formula & case & functional & S-Mg bond length (6 nearest Mg atoms) [Å] & harmonic sulfur–magnesium stretch constant for the 6 closest magnesium atoms [eV/Å²] \\
\hline
periclase (MgO) & S$_{\mathrm{O}}$ defect, charge state q = 0 & HSE06 hybrid DFT & 2.26 & 8.5 \\